DFT results

rhombohedral AuBa2P (No. 160) | GGA-PBEsol (remark: doubtful) | static dielectric constant 18
tetragonal BCaKN2 (No. 119) | N12 | static dielectric constant 27
rhombohedral AlC2KO6 (No. 148) | GGA-PBEsol | static dielectric constant 6
monoclinic AlGaIn3P5 (No. 8) | GGA-PBEsol (remark: doubtful) | static dielectric constant 13
tetragonal Cu2GaScSe4 (No. 121) | GGA-PBEsol (remark: doubtful) | static dielectric constant 12
trigonal F6GeLiRb (No. 149) | r²SCAN | static dielectric constant 5
ZnCd2C3N6 (C2/m) | r2SCAN+D3(BJ)-ATM | static dielectric constant 13
orthorhombic F4LaLu3S4 (No. 44) | r²SCAN | static dielectric constant 27
tetragonal HKS (No. 87) | GGA-PBEsol | static dielectric constant 9
monoclinic Ga2In3N8Sc3 (No. 10) | r²SCAN | static dielectric constant 74
4H-ZnS (P63mc), +4.5% shear strain between [1-100] and [11-20] | r²SCAN | static dielectric constant 8; vs experiment: unstrained ZnS (β, F-43m): static permittivity 8.6 (300 K)
cubic ordered Al0.75In0.25N (No. 215) | r²SCAN | static dielectric constant 9